DFT results

[r2SCAN] Ga4CdON4 in P63mc: E_f = -0.73 eV/atom